## 4H-SiC (space group P63mc, #186), Mg incorporated on the Si sublattice next to vanadium incorporated on the Si sublattice, lowest-energy configuration for each charge state
HSE06 results
remark: its two charges lie on unlike sites or axes; not checked against measurements
transition level above valence band (0/-1): 0.79 eV
pressure coefficient of the transition level's height above the valence band (0/-1): 1 meV/GPa
pressure coefficient of the transition level's depth below the conduction band (0/-1): 1 meV/GPa